Computed values

| formula | space group | method | remark | magnetic moment per atom [Bohr magnetons per atom] |
|---|---|---|---|---|
| LiBa8Zn7As8F8 | I-4m2 | r2SCANh | - | 0.00 |
| Zr26MoO54 | Fm-3m | DFT-r2SCAN | the magnetic order is undecided | 0.02 |
| YNi4Ge2 | P4_2/mnm | DFT-r2SCAN | - | 0.00 |
| Mg2CdTeSe2 | P6_3mc | r2SCAN+rVV10 | - | 0.00 |
| cesium hexabromotungstate(V) | I-4m2 | DFT-r2SCAN | the magnetic order is undecided | 0.12 |
| LiSr2Fe2N3 | C2/c | DFT-r2SCAN | - | 0.00 |
| B2 scandium monoantimonide | - | r2SCAN+rVV10 | - | 0.00 |
| Ca7Sn3O2 | Cmmm | DFT-r2SCAN | - | 0.00 |